DFT results

crystal	space group	functional	orientationally averaged effective hole mass (harmonic average) [m₀]
HfGeSi2O8	Pmmm	DFT (PBE)	1.730